Si: the Si(001) surface with 1 C, 2 Cl and 1 Si added, structure 14733c; PBEsol; energy from the start -0.10 eV